Computed values

tantalum heminitride (space group P-31m), Ta-site K | PBEsol on r2SCAN geometries (remark: not checked against measurements) | solution energy of K relative to bulk K and bulk Ta: 5.32 eV
Si2H6* dissociating to SiH3SiH2* + H* on Co/Si-terminated CoSi(100) at 2.6 acac/nm², 1.56 nm² cell, acac: acetylacetonate | harmonic transition-state theory on RPBE//rev-vdW-DF2 (remark: the surface itself rearranges; the layer rearranges into a higher form than its reference, and a lower one may exist; it may split as it lands; the reactant is unbound in this method, so this means little) | base-10 logarithm of the forward reaction rate constant in s⁻¹ at 200 °C: 11.9 | base-10 logarithm of the forward reaction rate constant in s⁻¹ at 300 °C: 12.1 | base-10 logarithm of the forward reaction rate constant in s⁻¹ at 400 °C: 12.3
germanium, vacancy–F complex (v(Ge)–F(i)), at the measured lattice, charge 0, spin 1/2, about Cs symmetry, nucleus: Ge with 4 Ge at 2.44 to 2.47 Å, 6.08 Å from the atom with the most spin, mean of 2 alike | HSE06 hybrid DFT (remark: sensitive to the k-mesh) | spin density integrated over the atom's Voronoi cell: 0.016 electrons | local s-channel spin population (PAW-sphere projection): 0.004 electrons | integrated p spin density inside the atomic PAW sphere: 0.006 electrons
hydroxylated α-Al2O3(0001) (15.3 bridging OH/nm²), band of the Ti-O stretch of O bonded to two Al and Ti (mixed with the Al-O stretch of O bonded to two Al and Ti; one mode per cell) at the reacting site after the step O-SiMe3* + TiCl4 → O-TiCl3* + SiMe3Cl (earlier: SiMe3(NMe2) binds at O-H and loses NMe2 as HNMe2), 1.4 nm² per periodic cell | GGA-PBEsol (remark: the product may have lower forms) | bond length averaged over the stretching bonds: 1.820 Å